| formula | space group | theory | remark | E above hull [meV per atom] | density [g/cm³] |
|---|---|---|---|---|---|
| KHoMo2O8 | Pbcn | r2SCAN | 4f levels left out | 0.0 | 4.72 |